{"formula": "hexagonal Nb4ZnAlC2", "sg": "P-6m2, hexagonal", "case": "neutral antisite Zn on the C sublattice (ZnC), supercell of 32 atoms", "xc": "MS1", "DOS within ~0.4 eV of EF [states/eV per atom]": 0.435}
{"formula": "rhombohedral Ta6Mo(10-11) surface", "sg": "R-3, rhombohedral", "case": "thickness t = 8.2 Å", "xc": "PBEsol", "E_vac − EF [eV]": 4.01}
{"formula": "TiAl", "sg": "I41/amd", "case": "neutral Ti vacancy, 36-atom cell", "xc": "PBEsol+DMFT", "max. long-lived d moment (PM state) [μ_B]": 0.294, "largest instantaneous d-shell moment m_inst [μ_B]": 1.684}
{"formula": "tetragonal AuSn5P4(100) surface", "sg": "I4/mmm, tetragonal", "case": "thickness t = 5.9 Å", "xc": "PBEsol", "remark": "doubtful: the cell's symmetry or starting geometry may have kept it from a lower structure", "height difference between the highest and lowest nuclei in the film [Å]": 3.947}
{"formula": "trigonal Hf6VAs2", "sg": "P31m, trigonal", "xc": "LDA", "DOS within ~0.4 eV of EF [states/eV per atom]": 0.771}
{"formula": "BaN6", "sg": "P21/m", "case": "La substituting for Ba, 1 in 4", "xc": "LDA", "remark": "doubtful: it includes the strain energy of another functional's geometry", "substitutional energy [eV]": 0.91}
{"formula": "triclinic Y6As2SbBi3", "sg": "P-1, triclinic", "xc": "r2SCAN+D3(BJ)", "DOS within ~0.4 eV of EF [states/eV per atom]": 0.137}
{"formula": "trigonal Ti2CF2", "sg": "P-3m1, trigonal", "case": "2D form, 1L nanosheet", "xc": "LDA", "DOS within ~0.2 eV of EF [states/eV per atom]": 0.364}